| formula | space group | method | result |
|---|---|---|---|
| Rh$_3$AgZn$_4$ | P4/mmm, tetragonal | r2SCAN | ε$_2$^inter(0.5 eV) 53; ε$_2$^inter(0.75 eV) 28; ε$_2$^inter(1 eV) 22; ε$_2$^inter(1.25 eV) 23; ε$_2$^inter(1.5 eV) 18; ε$_2$^inter(2 eV) 17 |
| LaPdSi3 | P2/m | r2SCAN | ε$_2$^inter(3 eV) 14; ε$_2$^inter(5 eV) 9.3 |
| Ca$_2$Pt$_4$InGe$_3$ | P-4m2, tetragonal | r2SCAN | ε$_2$^inter(0.5 eV) 82; ε$_2$^inter(0.75 eV) 56; ε$_2$^inter(1 eV) 36; ε$_2$^inter(1.25 eV) 22; ε$_2$^inter(1.5 eV) 18; ε$_2$^inter(2 eV) 14 |
| CaYZnAl | F-43m, cubic | r2SCAN | ε$_2$^inter(0.5 eV) 98; ε$_2$^inter(0.75 eV) 42; ε$_2$^inter(1 eV) 14; ε$_2$^inter(1.25 eV) 8.1; ε$_2$^inter(1.5 eV) 12; ε$_2$^inter(2 eV) 20 |
| MgPd$_4$Pt$_4$ | I4/mmm, tetragonal | r2SCAN | ε$_2$^inter(3 eV) 11; ε$_2$^inter(5 eV) 4.6 |
| La$_4$SbTe$_2$S | P2/m, monoclinic | r2SCAN+rVV10 | ε$_2$^inter(3 eV) 6.6; ε$_2$^inter(5 eV) 8.0 |
| Mg$_7$Al$_{13}$ | P-3m1, trigonal | r2SCAN | ε$_2$^inter(0.5 eV) 194; ε$_2$^inter(0.75 eV) 152; ε$_2$^inter(1 eV) 101; ε$_2$^inter(1.25 eV) 69; ε$_2$^inter(1.5 eV) 48; ε$_2$^inter(2 eV) 24 |
| AuInSb | P3m1 | r2SCAN+rVV10 | ε$_2$^inter(3 eV) 7.7; ε$_2$^inter(5 eV) 2.4 |
| Au2SnTe | P21/m | r2SCAN+rVV10 | ε$_2$^inter(3 eV) 15; ε$_2$^inter(5 eV) 6.5 |
| LaCuGe$_3$ | Cmmm, orthorhombic | r2SCAN | ε$_2$^inter(3 eV) 14; ε$_2$^inter(5 eV) 8.7 |
| SrMg2Ir | Cmcm | r2SCAN | ε$_2$^inter(0.5 eV) 35; ε$_2$^inter(0.75 eV) 35; ε$_2$^inter(1 eV) 25; ε$_2$^inter(1.25 eV) 21; ε$_2$^inter(1.5 eV) 17; ε$_2$^inter(2 eV) 15 |
| WPtCu | P4/nmm, tetragonal | r2SCAN | ε$_2$^inter(0.5 eV) 37; ε$_2$^inter(0.75 eV) 45; ε$_2$^inter(1 eV) 54; ε$_2$^inter(1.25 eV) 45; ε$_2$^inter(1.5 eV) 38; ε$_2$^inter(2 eV) 35 |
| In$_5$Ga$_2$Bi$_2$ | Cmce, orthorhombic | r2SCAN+rVV10 | ε$_2$^inter(3 eV) 11; ε$_2$^inter(5 eV) 2.3 |
| Ti$_5$SiB$_2$ | I4/mcm, tetragonal | r2SCAN | ε$_2$^inter(3 eV) 14; ε$_2$^inter(5 eV) 8.9 |
| SrYIn2 | P4/mmm | r2SCAN | ε$_2$^inter(0.5 eV) 15; ε$_2$^inter(0.75 eV) 24; ε$_2$^inter(1 eV) 21; ε$_2$^inter(1.25 eV) 20; ε$_2$^inter(1.5 eV) 22; ε$_2$^inter(2 eV) 26 |
| Zr$_3$Ir$_4$ | R-3, rhombohedral | r2SCAN | ε$_2$^inter(0.5 eV) 72; ε$_2$^inter(0.75 eV) 61; ε$_2$^inter(1 eV) 52; ε$_2$^inter(1.25 eV) 37; ε$_2$^inter(1.5 eV) 31; ε$_2$^inter(2 eV) 23 |
| AlTi4N3 | P63/mmc | r2SCAN | ε$_2$^inter(3 eV) 9.3; ε$_2$^inter(5 eV) 9.6 |
| Y$_2$Zn$_2$Ga | C2/m, monoclinic | r2SCAN | ε$_2$^inter(3 eV) 10; ε$_2$^inter(5 eV) 8.8 |
| Mg$_3$GaN | Pm-3m, cubic | r2SCAN | ε$_2$^inter(3 eV) 5.6; ε$_2$^inter(5 eV) 7.0 |
| Nb2Pd | P4/nmm | r2SCAN | ε$_2$^inter(3 eV) 21; ε$_2$^inter(5 eV) 14 |
| Hf$_2$ZrN | Pnna, orthorhombic | r2SCAN | ε$_2$^inter(3 eV) 11; ε$_2$^inter(5 eV) 7.8 |
| ScCu$_4$Ga$_2$ | R-3m, rhombohedral | r2SCAN | ε$_2$^inter(3 eV) 8.8; ε$_2$^inter(5 eV) 8.4 |
| TiPt$_4$Zn$_2$Ga | P4/mmm, tetragonal | r2SCAN | ε$_2$^inter(0.5 eV) 30; ε$_2$^inter(0.75 eV) 24; ε$_2$^inter(1 eV) 34; ε$_2$^inter(1.25 eV) 26; ε$_2$^inter(1.5 eV) 21; ε$_2$^inter(2 eV) 19 |
| Zr$_3$AsN | Cmcm, orthorhombic | r2SCAN | ε$_2$^inter(3 eV) 10; ε$_2$^inter(5 eV) 8.9 |
| Ca$_3$Ag$_3$Sb$_2$As | P-62m, hexagonal | r2SCAN | ε$_2$^inter(3 eV) 16; ε$_2$^inter(5 eV) 6.7 |
| MgPd6Sb | P4/mmm | r2SCAN | ε$_2$^inter(0.5 eV) 35; ε$_2$^inter(0.75 eV) 38; ε$_2$^inter(1 eV) 47; ε$_2$^inter(1.25 eV) 56; ε$_2$^inter(1.5 eV) 35; ε$_2$^inter(2 eV) 24 |
| Ta$_3$Nb$_2$W$_4$ | C2/m, monoclinic | r2SCAN | ε$_2$^inter(0.5 eV) 88; ε$_2$^inter(0.75 eV) 44; ε$_2$^inter(1 eV) 31; ε$_2$^inter(1.25 eV) 23; ε$_2$^inter(1.5 eV) 20; ε$_2$^inter(2 eV) 21 |
| LaIr2Sn2 | P21/m | r2SCAN | ε$_2$^inter(0.5 eV) 64; ε$_2$^inter(0.75 eV) 42; ε$_2$^inter(1 eV) 38; ε$_2$^inter(1.25 eV) 30; ε$_2$^inter(1.5 eV) 24; ε$_2$^inter(2 eV) 14 |
| CaCuAg$_2$Al$_2$ | Cmmm, orthorhombic | r2SCAN | ε$_2$^inter(3 eV) 7.4; ε$_2$^inter(5 eV) 5.6 |
| Sc$_5$Pd$_3$ | P6$_3$/mcm, hexagonal | r2SCAN | ε$_2$^inter(3 eV) 8.4; ε$_2$^inter(5 eV) 7.2 |
| MgAgZn | Imma | r2SCAN | ε$_2$^inter(0.5 eV) 44; ε$_2$^inter(0.75 eV) 42; ε$_2$^inter(1 eV) 53; ε$_2$^inter(1.25 eV) 49; ε$_2$^inter(1.5 eV) 33; ε$_2$^inter(2 eV) 16 |
| VWCr2 | P4/mmm | r2SCAN | ε$_2$^inter(0.5 eV) 25; ε$_2$^inter(0.75 eV) 21; ε$_2$^inter(1 eV) 19; ε$_2$^inter(1.25 eV) 22; ε$_2$^inter(1.5 eV) 22; ε$_2$^inter(2 eV) 34 |